Calculated properties

We ran rev-vdW-DF2 on Ru–ring bond cleavage in Ru(cyclo[CH2CHCHCHCHCH])(CO)3* on Ru(0001) to give adsorbed Ru(CO)3 and adsorbed cyclo[CH2CHCHCHCHCH] (remark: this method missed its lab check; the saddle is mainly another motion than the bond's breaking) and found that its activation barrier relative to the adsorbed reactant is 0.12 eV. We ran optB88-vdW//rev-vdW-DF2 on the dissociation of adsorbed BH2I into adsorbed BHI and H on Mo(321) (remark: the same calculation in rev-vdW-DF2 missed its lab check) and found that its activation barrier relative to the adsorbed reactant is 0.68 eV and its ETS − E(gas-phase reactant) is -2.50 eV. When the reaction Rh(cyclo[CH2CHCHCHCHCH])(MeCp)* → Rh(MeCp)* + cyclo[CH2CHCHCHCHCH]* on Rh(211) is calculated with optB88-vdW//rev-vdW-DF2 (remark: the same calculation in rev-vdW-DF2 missed its lab check; a bond is so stretched that an adsorbate may be little more than its pieces), the activation barrier relative to the adsorbed reactant is 0.33 eV. When the reaction CoCp(CO)2* → CoCp(CO)* + CO* on Si-terminated CoSi2(111) is calculated with r²SCAN+rVV10//rev-vdW-DF2 (remark: the same calculation in rev-vdW-DF2 missed its lab check), the activation barrier relative to the adsorbed reactant is 0.96 eV and the ETS − E(gas-phase reactant) is -0.66 eV.